HfPt₂Se₆ in #12, on the lattice of TiPt2Se6; r2SCAN+D3(BJ); strong-absorption onset (α = 10 μm⁻¹) 1.200 eV; spectral reflectance at 589 nm 42.18 %; real part of the complex refractive index at 589 nm 3.868; absorption index k at 589 nm 1.750; real part of the complex refractive index at 193 nm 2.006; absorption index k at 193 nm 1.629
As4SiS8 in F-43m, at 4.5 GPa; HSE06; strong-absorption onset (α = 10 μm⁻¹) 2.511 eV; spectral reflectance at 589 nm 35.49 %; real part of the complex refractive index at 589 nm 3.948; absorption index k at 589 nm 0.000; real part of the complex refractive index at 193 nm 1.513; absorption index k at 193 nm 2.385
TaMnAl₂ in #123; PET-OMat-S (machine-learned potential); minimum optical phonon frequency ω_min at the Γ point (imaginary modes negative) 123.3 cm^-1
WGeSi₂O₈ in #143; PBEsol; density of states N(E) averaged over approximately EF ± 0.4 eV 0.463 states/eV per atom
BaAu2AlSn in P4/nmm, at 2 GPa; PBEsol; density of states N(E) averaged over approximately EF ± 0.2 eV 0.557 states/eV per atom
Al3B3Sb4As2 in P3m1; MN15-L; density of states N(E) averaged over approximately EF ± 0.4 eV 0.070 states/eV per atom
WOBr₄ (tungsten(VI) oxytetrabromide) in #79; LDA (remark: doubtful); mh* (harmonic average over directions) 0.415 m_0
C₆H₃I₂NSe₃ in #2, -1.5% uniaxial strain along [010]; rVV10; average volume per atom 17.9 Å³/atom